Simulation summary

Y2S2Te in I4/mmm
functional: DFT (r2SCAN)
calculated direct gap Eg,dir: 1.480 eV